Computed values

With PBE+D3(BJ), we obtain for CuSe (cupric selenide) (space group P6$_{3}$/mmc, hexagonal) a mass density of 7.236 g/cm3, a mean nearest-neighbour (NN) spacing of 2.555 Å, an a-axis lattice constant of 3.809 Å, a cell parameter along the c axis of 5.206 Å and a shortest interatomic distance involving Cu of 2.555 Å. When CuSe (klockmannite, P63/mmc) is measured, the density is 6.122 g/cm³ (298 K, X-ray density).
Calculations on L12 Ni$_{3}$Fe (space group Pm$\bar{3}$m, cubic) with DFT-PBEsol yield a mass density of 9.023 g/cm3, a mean nearest-neighbour (NN) spacing of 2.471 Å, an a-axis lattice constant of 3.495 Å and a Fe-site bond length averaged over the 12 nearest neighbours of 2.471 Å. Experiment gives it a = 3.54 Å (L1_2).
With DFT-PBE, we obtain for MoSi2-type AlAu$_{2}$ a mass density of 13.78 g/cm3, a mean nearest-neighbour (NN) spacing of 2.709 Å, an a-axis lattice constant of 3.059 Å, a cell parameter along the c axis of 10.84 Å and an Al-site bond length averaged over the 8 nearest neighbours of 2.709 Å.
Calculations on Sc$_{2}$V$_{2}$PtCu (space group P4/mmm, tetragonal) with DFT-PBEsol yield a mass density of 7.846 g/cm3, a mean nearest-neighbour (NN) spacing of 2.709 Å, an a-axis lattice constant of 3.056 Å, a cell parameter along the c axis of 10.21 Å and a Pt-site bond length averaged over the 8 nearest neighbours of 2.633 Å.